monoclinic HfO2 (P21/c), Ba on Hf's site next to interstitial H, charge 0, spin 1/2, about C1 symmetry, nucleus: Ba with 8 O at 2.39 to 3.22 Å and 1 H at 2.95 Å, part of the defect, 4.43 Å from the atom with the most spin by DFT-HSE06 (remark: this charge is never the stable one; the isotropic part lacks core polarization) => principal ¹³⁷Ba hyperfine value (smallest in size) 58.6 MHz, principal ¹³⁷Ba hyperfine value (middle in size) 59.0 MHz, principal ¹³⁷Ba hyperfine value (largest in size) 140 MHz